First-principles data

Crystal & Space group & System & Method & Density of electronic states g(E) within roughly 0.4 eV on either side of the Fermi level [states/eV per atom] \\
\hline
TiPtSi & P63mc & neutral Ti-on-Si antisite, 36-atom cell & GGA-PBEsol & 0.555 \\
Ti8SiC3 & R-3m, No. 166 & tantalum on the titanium site (TaTi) (3-fold site), site fraction 1/16 & DFT-LDA & 0.746 \\
Zr2CoGe2 & C2/m, No. 12 & hafnium on the zirconium site (HfZr) (15-fold site), x_Hf = 12.5% & HSE & 0.447 \\
PdNi4In & F-43m, No. 216 & - & HSE & 0.585 \\